compound  space group  method  result
Y3Ni8Ga  R3m  r2SCAN  distance between nearest nickel atoms 2.43 Å; nearest-neighbour Ni–Ga distance 2.66 Å; nearest-neighbour Y–Ni distance 2.77 Å
Ca2CuRuO6  P21/c, #14  r2SCAN+U  nearest-neighbour Ru–O distance 1.93 Å; nearest-neighbour Cu–O distance 1.99 Å; nearest-neighbour Ca–O distance 2.30 Å
NiPdGa2  P21, #4  r2SCAN  nearest-neighbour Ni–Ga distance 2.42 Å; nearest-neighbour Pd–Ga distance 2.49 Å
SrGaZr2N4  Cmcm, #63  r2SCAN  nearest-neighbour Ga–N distance 1.91 Å; nearest-neighbour Zr–N distance 2.09 Å; nearest-neighbour Sr–N distance 2.60 Å
Na4Ce2Cl9  P-3c1, #165  r2SCAN+U  nearest-neighbour Na–Cl distance 2.78 Å; nearest-neighbour Ce–Cl distance 2.80 Å
Ca3RhPd  Fmmm, #69  r2SCAN  distance between nearest palladium atoms 2.63 Å; nearest-neighbour Ca–Rh distance 2.86 Å
Pb4PuTe5  I4/mmm, #139  r2SCAN+rVV10  nearest-neighbour Pb–Te distance 3.22 Å; nearest-neighbour Pu–Te distance 3.22 Å
NaLi4Cu3F12  Im-3, #204  r2SCAN  nearest-neighbour Cu–F distance 1.85 Å; nearest-neighbour Li–F distance 1.99 Å; nearest-neighbour Na–F distance 2.65 Å
La3Rh4Pb13  Pm-3n, #223  r2SCAN  nearest-neighbour Rh–Pb distance 2.76 Å; distance between nearest lead atoms 3.14 Å; nearest-neighbour La–Pb distance 3.53 Å
Sr2Pd2Ge  C2/c, #15  r2SCAN  nearest-neighbour Pd–Ge distance 2.60 Å; nearest-neighbour Sr–Pd distance 3.12 Å
BaMn4Sb12  Im-3, #204  r2SCAN+rVV10  nearest-neighbour Mn–Sb distance 2.73 Å; nearest-neighbour Ba–Sb distance 3.61 Å
SrPtZnAl  R3m  r2SCAN  nearest-neighbour Pt–Al distance 2.53 Å; nearest-neighbour Zn–Al distance 2.62 Å; nearest-neighbour Sr–Pt distance 3.14 Å
RbPuSbO6  Imma  r2SCAN  nearest-neighbour Sb–O distance 1.96 Å; nearest-neighbour Pu–O distance 2.03 Å; nearest-neighbour Rb–O distance 3.09 Å
Ba3WO6  R-3  r2SCAN  nearest-neighbour W–O distance 1.94 Å; nearest-neighbour Ba–O distance 2.63 Å
Sr4Sb6O19  I23, #197  r2SCAN  nearest-neighbour Sb–O distance 1.96 Å; nearest-neighbour Sr–O distance 2.39 Å
Zr5CoPb3  P63/mcm, #193  r2SCAN  nearest-neighbour Zr–Co distance 2.61 Å; distance between nearest zirconium atoms 2.95 Å; nearest-neighbour Zr–Pb distance 3.03 Å